{"compound": "SiMe3(OEt) adsorbed on bare Cu(111)", "system": "coverage 0.67 per nm², intact", "method": "r2SCAN+rVV10", "net Bader charge on the adsorbate [e]": -0.04, "work function change on adsorption [eV]": -0.81}